SevenNet-0 (machine-learned potential) run on monoclinic Cu4AgIr3 (Cm) finished: formation energy = 0.20 eV/atom
vdW-DF2 run on monoclinic CBr2OS (P2_1/c) finished: formation energy = -0.53 eV/atom
OFR2 run on hexagonal FeTiAs (P-62m) finished: formation energy = -0.67 eV/atom
hybrid DFT (HSE06) run on orthorhombic AlGaSb2 (Pmm2) finished: formation energy = -0.26 eV/atom
DFT (LDA) run on tetragonal InPbN (P4/nmm) finished: formation energy = 0.22 eV/atom
DFT-PBEsol run on orthorhombic TlCr5V6 (Immm) finished: formation energy = 0.09 eV/atom
WC run on monoclinic Co2PdCuO4 (P2/m) (remark: doubtful: it includes the strain energy of another functional's geometry) finished: formation energy = -0.92 eV/atom
SevenNet-0 (machine-learned potential) run on trigonal Ru3Mn8Nb (P3m1) finished: formation energy = -0.08 eV/atom
hybrid DFT (HSE06) run on tetragonal Pb4AlLi3La2 (P-4m2) (remark: doubtful: it includes the strain energy of another functional's geometry) finished: formation energy = -0.55 eV/atom
AM05 run on cubic Mo5MgS8 (F-43m) finished: formation energy = -0.57 eV/atom
MACE-MPA-0+D3(BJ) (machine-learned potential) run on In4Bi2Se9 (P-1) finished: formation energy = -0.50 eV/atom
DFT-PBEsol run on rhombohedral Ga3Zn3Cd2 (R32) finished: formation energy = 0.10 eV/atom
DFT-PBEsol run on rhombohedral Ti4C3Sn (R-3m) finished: formation energy = -0.87 eV/atom
DFT (r2SCAN) run on Lu6In2O (Fm-3m) finished: formation energy = -0.94 eV/atom
hybrid DFT (HSE06) run on rhombohedral ZnRu4Ti3 (R-3m) finished: formation energy = -0.79 eV/atom
DFT (r2SCAN) run on hexagonal CrMoW2N4 (P-62m) (remark: doubtful) finished: formation energy = -0.37 eV/atom
r2SCAN+D3(BJ) run on trigonal LaAg3As2 (P-3m1) finished: formation energy = -0.58 eV/atom
PET-OMat-S (machine-learned potential) run on PdPt2Ni4 (C2/m) finished: formation energy = -0.02 eV/atom
RPA@r2SCAN run on orthorhombic Fe2TaSc2 (Cmmm) finished: formation energy = -0.06 eV/atom
PBEsol+D3(BJ) run on trigonal BiMgRbCl6 (P312) (remark: doubtful: it relaxed to a cell whose proportions differ from the given one's by over 8%) finished: formation energy = -1.72 eV/atom
hybrid DFT (HSE06) run on HfSi (P63/mmc) (remark: doubtful: it includes the strain energy of another functional's geometry) finished: formation energy = -0.19 eV/atom; vs experiment: HfSi (Pnma): formation enthalpy = -142 kJ/mol, or -0.737 eV/atom (298 K)
DFT (r2SCAN) run on rhombohedral Zn3Mg4O7 (R-3m), R-3m ordering, 29% unlike pairs finished: formation energy = -2.40 eV/atom
optB86b-vdW run on cubic CoRh7 (Fm-3m) (remark: not the ground state) finished: formation energy = 0.03 eV/atom
rVV10 run on monoclinic Sn3Te4 (P2_1/c) finished: formation energy = -0.15 eV/atom